{"compound": "tetragonal CrRh2O6", "space_group": "P42/mnm", "method": "HSE06", "calculated band gap in one spin channel [eV]": 2.76}
{"compound": "Ba2Pd4AuSb3", "space_group": "P-4m2", "method": "r²SCAN", "calculated band gap in the presence of spin-orbit coupling [eV]": 0.00}
{"compound": "monoclinic MnAu2F8", "space_group": "P21/c", "method": "HSE06", "calculated smallest direct gap [eV]": 2.64, "calculated band gap in the presence of spin-orbit coupling [eV]": 2.69}
{"compound": "tetragonal Ti3Au4Sn4", "space_group": "I-42m", "method": "r²SCAN", "in-plane (ab) electron effective mass [m_0]": 1.4, "effective electron mass in the c direction [m_0]": 0.69}